Formula  Theory  Shortest Rh(adsorbate)–Rh(surface) bond length [Å]  Minimum adsorbate–surface C–Rh distance [Å]  Minimum adsorbate–surface O–Rh distance [Å]  d(Rh–C) in the adsorbate [Å]  Longest carbon-oxygen bond length in the adsorbate [Å]  d(Rh–O) in the adsorbate [Å]
Rh(CF$_{3}$C(O)CC(CF$_{3}$)O)(CO)$_{2}$ adsorbed on the Rh(111) surface  rev-vdW-DF2  2.52  1.94  2.02  2.02  1.33  2.01